Computed values

## monoclinic LiO2Y, -1.2% biaxial strain in the (001) plane
GGA-PBE results
CBM effective mass: 0.48 m0

## tetragonal Al2O6SrTi in P4/mmm, No. 123
GGA-PBE results
CBM effective mass: 0.94 m0

## monoclinic GeO7Sc2Si in Cm, No. 8, +2.4% biaxial strain in the (010) plane, other dimensions held
GGA-PBE results
CBM effective mass: 2.64 m0

## orthorhombic Al3Ga3NP5 in Pmm2, No. 25
GGA-PBE results
remark: doubtful
CBM effective mass: 0.24 m0

## rhombohedral GeN2Zn in R-3m, No. 166
optB88-vdW results
CBM effective mass: 0.51 m0

## HgZnSn2O6 in R3, +1.2% biaxial strain in the (0001) plane
TASK results
CBM effective mass: 0.20 m0

## monoclinic Al2Ga6S2Se3Te3 in Pm, No. 6, at 3 GPa
GLLB-SC results
CBM effective mass: 0.53 m0

## tetragonal MnO2 in P42nm, No. 102, at 8 GPa
GGA-PBE results
CBM effective mass: 1.35 m0